* bare Mo(110), surface Mo atom (bonded to H and 10 Mo; level with the adsorbate-free surface's top heavy atom; one of 4 alike) beside reacted SiH3(NEt2) (split into C4H11NSi (on Mo) and 2 × H (on Mo)), coverage 0.89 per nm²: PBEsol ΔSCF on r2SCAN+rVV10 geometries (remark: its lab check passed, but had no case like this; other products may be lower) core-level Mo 3d5/2 binding energy (from the Fermi level, calibrated to one measured line) 227.69 eV, core-level Mo 3d5/2 binding-energy shift (relative to the substrate's own line) -0.21 eV